Crystal	Case	Functional	Remark	Shortest bond from adsorbate Mg to surface O [Å]	Largest change in Mg-C bond length on adsorption [Å]	Largest change in C-C bond length on adsorption [Å]
MgCp2 adsorbed on hydroxylated β-Ga2O3(010), with 5.8 terminal OH and 5.8 bridging OH per nm²	0.73 intact molecules per nm²	r²SCAN+rVV10	partly dissociated, with a bond stretched by over 18%	1.98	1.431	-0.017